Computed values

one P atom filling a monovacancy 2.1 Å beneath the Mo(110) surface was studied in BEEF-vdW on rescaled rev-vdW-DF2 geometries (remark: the same calculation in rev-vdW-DF2 missed its lab check on pure metals), where its substitution energy (P taken from gaseous PH3 minus 3/2 H2, Mo returned to solid Mo) equals 0.05 eV and its segregation energy (from the like site 4.4 Å deep, negative if this site is favored) equals 0.10 eV. Trimethylaluminium adsorbed on a-Al2O3 with a surface OH coverage of 7.2 per nm² (cell footprint 1.11 nm², gas pressure set to 10 Pa) was studied in transition-state theory on HSE06-D3(BJ)//r2SCAN+rVV10 (remark: not checked against measurements; includes a surface proton's move; one patch of a glass that a learned potential made; the slab has a lower form), where its log10 of the equilibrium fractional coverage by the intact molecule, ignoring reactions (250 °C) equals 0.0. the [Zn(NH3)(H2O)5]²⁺ complex in water (singlet with an octahedral ligand arrangement) was studied in ωB97M-V/SMD//B3LYP-D4 with no outer waters, where its intrinsic atomic orbital charge on Zn equals 1.56 e, its intrinsic atomic orbital charge on the ammonia ligand equals 0.12 e, its mean intrinsic atomic orbital charge per water ligand equals 0.06 e and its intrinsic atomic orbital charge on the most positive H equals 0.433 e. An I atom (in HfI3; bonded to Hf, and to Hf of the surface; accepting 2 H bonds from O; one of 2 alike) of the adsorbed product of the step O-H* + HfI4 → O-HfI3* + HI on hydroxylated monoclinic HfO2(-111), with 2.3 terminal OH and 2.3 bridging OH per nm² (coverage 0.76 per nm²) was studied in HSE06 ΔSCF on r2SCAN+rVV10 geometries (remark: its lab check passed, but had no case like this; the product may have lower forms), where its core-level I 3d5/2 binding energy (from the vacuum level of the adsorbate-free surface, calibrated to one measured line) equals 624.11 eV.